- tetragonal CaCu₂O₄ (I4₁/a, #88), wavelength: 670, thickness: 2500, diameter: 30, bias: 5, gap: HSE06, bands: semilocal: a photodiode's simulation (drift-diffusion, with HSE06's gap and AMSET on r²SCAN's bands) (remark: for evenly absorbed light, since the calculation absorbs none) photodiode bandwidth 0.34 GHz, saturation current density 74.1 A/cm²
- rhombohedral AgGaGeO₄ (R3c, #161): DFT (r2SCAN) electronic permittivity 2.60, lowest optical vibration at Γ 30 cm⁻¹, highest vibration at Γ, with the longitudinal shift 925 cm⁻¹, mean frequency of the polar vibrations 153 cm⁻¹
- monoclinic Ca₅Sb₂Te₂ (C2/m, #12), temperature: 300: Boltzmann equation in the hybrid HSE06 mean lattice thermal conductivity at 300 K by the Boltzmann equation in HSE06 2.41 W/(m K), lattice thermal conductivity in HSE06 at 300 K in the worst direction 1.56 W/(m K), ratio of the lattice thermal conductivity in HSE06 at 300 K in the best direction to that in the worst 2.05, mean width of the phonons, as a share of their frequency, in HSE06 at 300 K 2.3 %, share of the lattice thermal conductivity that is tunnelling between modes at 300 K by the Boltzmann equation in HSE06 4.62 %
- Nb3Ga2 (P4/mbm): isotropic Eliashberg theory in r²SCAN superconducting temperature by isotropic Eliashberg theory 0.0 K
- Zr4NbZn3 (P4/mmm): DFT (r2SCAN) spin polarisation of the current, negative for the minority spin 0.00 %, lowest plasma frequency of any direction 2.27 eV, highest plasma frequency of any direction 4.24 eV, resistivity times mean free path 13.8 10⁻¹⁶ Ω m², resistivity times mean free path, along the best axis 10.8 10⁻¹⁶ Ω m², resistivity times mean free path, along the worst axis 30.8 10⁻¹⁶ Ω m²
- cubic K₂Sn₂S₃ (I2₁3, #199): hybrid DFT (HSE06) calculated band gap 1.5 eV
- tetragonal Sr₂Mn₂CuAs₂O₂ (I4̄m2, #119): DFT (r2SCAN) net magnetic moment 0.0 μB/atom
- monoclinic Rb₂Ce₃O₆ (C2/m, #12): hybrid DFT (HSE06) calculated band gap 0.0 eV